Formula & Space group & Case & experimental value & Method & Vacuum work function [eV] \\
\hline
Al1 Pt1 Y1 (112) surface & Pnma & - & - & r2SCAN & 3.81 \\
B8 Hf1 Ho2 Sc1 (10$\bar{1}$4) surface & P6/mmm & - & - & r2SCAN & 3.56 \\
Ga1 Ge3 Pt2 (211) surface & Pn$\bar{3}$m & - & - & r2SCAN & 4.65 \\
Ge4 Ti5 (021) surface & Pnma & - & - & PBEsol & 4.14 \\
Pt12 Th1 (110) surface & Immm & - & - & r2SCAN & 5.68 \\
B2 Sc1 (110) surface & I4$_{1}$/amd & - & B2 Sc1 (P6/mmm): work function 2.9 eV (Richardson constant 4.6, thermionic emission) & r2SCAN & 3.59 \\
In2 Pd1 Rh1 (111) surface & Fm$\bar{3}$m & - & - & r2SCAN & 4.41 \\
NiAs-type PdSb (10$\bar{1}$1) surface & - & - & - & r²SCAN+rVV10 & 4.77 \\
Ce4 N7 Ni3 (001) surface & Immm & treated as non-magnetic & - & r²SCAN+rVV10 & 2.50 \\
BaCuGe & P63/mmc & (11-24) surface & - & PBEsol & 3.02 \\
L12 ScAl$_{3}$ (111) surface & - & - & - & r2SCAN & 4.37 \\
Cs3 Ir4 P4 (001) surface & I4/mmm & - & - & r²SCAN+rVV10 & 2.43 \\
TaW2B3 & Cmcm & (101) surface & - & r2SCAN & 4.60 \\
Co1 Fe1 Ta1 (013) surface & Imma & - & - & r2SCAN & 4.36 \\
N2 Zr3 (10$\bar{1}$0) surface & R$\bar{3}$c & - & - & r2SCAN & 3.29 \\
TiTa2N2 & R-3m & (01-18) surface & - & r2SCAN & 3.24 \\
Fe2 Ru8 Si3 Sn2 Ti5 (20$\bar{1}$) surface & C2/m & treated as non-magnetic & - & r²SCAN+rVV10 & 4.27 \\
Ga2 Ni3 Te2 (0001) surface & R$\bar{3}$m & treated as non-magnetic & - & r2SCAN & 3.99 \\
Ta2NiRu & Cmcm & (010) surface & - & r2SCAN & 4.38 \\
Nb1 Os2 Ta2 (107) surface & I4/mmm & - & - & r2SCAN & 4.29 \\
Be1 Ni2 V1 (10$\bar{1}$3) surface & P6$_{3}$/mmc & treated as non-magnetic & - & PBEsol & 4.63 \\
Ge2 Sn1 (011) surface & Imma & - & - & r2SCAN & 4.58 \\
W3Mo & Fm-3m & (331) surface & - & r2SCAN & 4.39 \\
KCuAu4 & Cmmm & (131) surface & - & r2SCAN & 3.90 \\